| crystal | case | method | remark | thickness coupling coefficient kt² [%] |
|---|---|---|---|---|
| wz-GaN with Hf and compensating vacancies on 12.5% and 4.17% of the cation lattice sites, respectively | no applied stress, one SQS realization with cell contents Ga40Hf6N48 | HSE06 | not checked against measurements | 4.7 |
| wurtzite-structure BeO with 4.17% of its cation sites occupied by Mg | no applied stress, one SQS realization with cell contents Be46Mg2O48 | HSE06 | not checked against measurements | 0.6 |
| wz-GaN:Sr,Ge with 8.33% Sr and 8.33% Ge as percentages of all cation sites | no applied stress, one SQS realization with cell contents Ga40Sr4Ge4N48 | r2SCAN | not checked against measurements | 1.5 |
| wurtzite-structure Al0.67Sc0.33N with 16.7% of its cation sites occupied by B | (0001) film, εxx = εyy = -3%, single SQS cell (Al24Sc16B8N48) | r2SCAN | the same calculation in r2SCAN+rVV10 missed its lab check | 3.6 |
| wz-AlN:Zn,Hf with 8.33% Zn and 8.33% Hf as percentages of all cation sites | (0001) film, εxx = εyy = +3%, single SQS cell (Al40Zn4Hf4N48) | r2SCAN | the same calculation in r2SCAN+rVV10 missed its lab check | 18.4 |
| wz-ZnO:Li,In with 16.7% Li and 16.7% In as percentages of all cation sites | no applied stress, one SQS realization with cell contents Zn32Li8In8O48 | HSE06 | not checked against measurements | 13.6 |
| wurtzite Al0.67Sc0.33N with Ca on 4.17% of the cation sites and Ti on 4.17% of the cation sites | stress-free, one quasi-random Al28Sc16Ti2Ca2N48 cell | LDA | the same calculation in r2SCAN+rVV10 missed its lab check | 28.9 |
| wurtzite-structure BeO with 50% of its cation sites occupied by Zn | no applied stress, one SQS realization with cell contents Be24Zn24O48 | r2SCAN | not checked against measurements | 4.5 |
| wz-AlN:Zn,Si with 16.7% Zn and 16.7% Si as percentages of all cation sites | (0001) film, εxx = εyy = 0%, single SQS cell (Al32Zn8Si8N48) | PBEsol | the same calculation in r2SCAN+rVV10 missed its lab check | 4.6 |
| wz-AlN:Sr,Si with 8.33% Sr and 8.33% Si as percentages of all cation sites | no applied stress, one SQS realization with cell contents Al40Sr4Si4N48 | HSE06 | the same calculation in r2SCAN+rVV10 missed its lab check | 4.8 |
| wurtzite-structure Al0.67Sc0.33N with 16.7% of its cation sites occupied by Gd | no applied stress, one SQS realization with cell contents Al24Sc16Gd8N48 | HSE06 | the same calculation in r2SCAN+rVV10 missed its lab check | 23.3 |
| indium-doped wurtzite AlN, 25% of cation sites, column-ordered along the c direction | Al36In12N48 periodic cell, no epitaxial constraint, relaxed lattice | HSE06 | the same calculation in r2SCAN+rVV10 missed its lab check | 5.7 |
| wz-AlN:Zn,Ti with 8.33% Zn and 8.33% Ti as percentages of all cation sites | (0001) film, εxx = εyy = +1%, single SQS cell (Al40Zn4Ti4N48) | PBEsol | the same calculation in r2SCAN+rVV10 missed its lab check | 12.3 |
| wurtzite-structure AlN with 16.7% of its cation sites occupied by La | (0001) film, εxx = εyy = +3%, single SQS cell (Al40La8N48) | PBEsol | the same calculation in r2SCAN+rVV10 missed its lab check | 10.3 |
| wz-Al0.67Sc0.33N with Si and compensating vacancies on 6.25% and 2.08% of the cation lattice sites, respectively | no applied stress, one SQS realization with cell contents Al28Sc16Si3N48 | HSE06 | the same calculation in r2SCAN+rVV10 missed its lab check | 19.6 |
| wurtzite Al0.75Sc0.25N with Ca on 2.08% of the cation sites and Hf on 2.08% of the cation sites | stress-free, one quasi-random Al34Sc12HfCaN48 cell | PBEsol | the same calculation in r2SCAN+rVV10 missed its lab check | 18.0 |
| wz-GaN:Zn,Zr with 8.33% Zn and 8.33% Zr as percentages of all cation sites | (0001) film, εxx = εyy = -2%, single SQS cell (Ga40Zn4Zr4N48) | r2SCAN | not checked against measurements | 1.5 |
| (Mg, Hf)-codoped wurtzite AlN (12.5% and 12.5% of cation sites, respectively) with the dopants ordered into continuous columns parallel to c | Al36Mg6Hf6N48 periodic cell, no epitaxial constraint, relaxed lattice | r²SCAN+rVV10 | this method missed its lab check | 12.2 |
| wurtzite GaN with 2.08% Zn on the cation sublattice and 2.08% O on the anion sublattice | no applied stress, one SQS realization with cell contents Ga47ZnN47O | r²SCAN+rVV10 | not checked against measurements | 1.7 |
| wurtzite AlN with Mg on 6.25% of the cation sites and Mo on 2.08% of the cation sites | stress-free, one quasi-random Al44Mg3MoN48 cell | r2SCAN | the same calculation in r2SCAN+rVV10 missed its lab check | 7.8 |
| wz-AlN:Zn,Hf with 16.7% Zn and 16.7% Hf as percentages of all cation sites | (0001) film, εxx = εyy = +2%, single SQS cell (Al32Zn8Hf8N48) | PBEsol | the same calculation in r2SCAN+rVV10 missed its lab check | 23.8 |
| wurtzite-structure Al0.83Sc0.17N with 2.08% of its cation sites occupied by Gd | no applied stress, one SQS realization with cell contents Al39Sc8GdN48 | HSE06 | the same calculation in r2SCAN+rVV10 missed its lab check | 12.3 |
| wurtzite GaN with Zn on 16.7% of the cation sites and Si on 16.7% of the cation sites | stress-free, one quasi-random Ga32Zn8Si8N48 cell | r²SCAN+rVV10 | not checked against measurements | 1.4 |
| wurtzite-structure Al0.75Sc0.25N with 8.33% of its cation sites occupied by B | (0001) film, εxx = εyy = -1%, single SQS cell (Al32Sc12B4N48) | LDA | the same calculation in r2SCAN+rVV10 missed its lab check | 15.4 |